According to PET-OMat-S (machine-learned potential), CaLaGaSi [Amm2] has a volume of 26.2 Å³ per atom.

At the r2SCAN level, Mn5FeC2 [Pmn21] (at 4 GPa) shows a volume of 8.8 Å³ per atom.

At the r2SCAN level, CuHg<sub>2</sub>InS<sub>4</sub> [Cm, #8] shows a volume of 23.6 Å³ per atom.

At the PET-MAD-S 1.6 (machine-learned potential) level, BaAlInPo<sub>4</sub> [I222, #23] shows a volume of 39.5 Å³ per atom.

According to HSE06+D3, CS2 [R-3m] has a volume of 30.2 Å³ per atom.

According to r2SCAN, Rb<sub>2</sub>BaSiSe<sub>4</sub> [I-42m, #121] has a volume of 36.6 Å³ per atom.

At the PBEsol level, NbRuCo4 [F-43m] (-0.75% biaxial strain in the (111) plane) shows a volume of 11.8 Å³ per atom.

At the r2SCAN+rVV10 level, Ba2VO3H [Immm] (at 3 GPa) shows a volume of 14.3 Å³ per atom.

According to r2SCAN, Nb<sub>8</sub>CuNi<sub>3</sub>Al<sub>12</sub> [R-3m, #166] has a volume of 14.9 Å³ per atom.

According to TM, Ti<sub>2</sub>Te [P6<sub>3</sub>/mmc, #194] has a volume of 19.5 Å³ per atom.

At the PBEsol level, W<sub>2</sub>Mo<sub>2</sub>CrN<sub>5</sub> [P3m1, #156] (15 GPa) shows a volume of 9.3 Å³ per atom.

According to LDA, CrPd<sub>2</sub>PtNi<sub>4</sub> [P4/mmm, #123] (remark: not the ground state) has a volume of 11.8 Å³ per atom.

At the PBEsol level, Fe10CoPd [P-1] shows a volume of 11.5 Å³ per atom.

At the HSE06 level, Sc<sub>2</sub>Co<sub>3</sub>Fe [P6<sub>3</sub>/mmc, #194] (remark: doubtful) shows a volume of 14.8 Å³ per atom.

According to r2SCAN, NbRh<sub>2</sub> [Fd-3m, #227] has a volume of 15.4 Å³ per atom.

At the rev-vdW-DF2 level, NbW3Se6Te2 [P-6m2] shows a volume of 21.9 Å³ per atom.